disodium sulfate in C2, #5 by HSE06, of the electrons alone, at long wavelengths -> optical index n 1.427, birefringence 0.013; vs observed: Na2SO4 (thenardite): refractive index = 1.477 (single crystal, at 589 nm, optically anisotropic); Na2SO4 (thenardite, Fddd): size of the birefringence = 0.015 (single crystal, at 589 nm)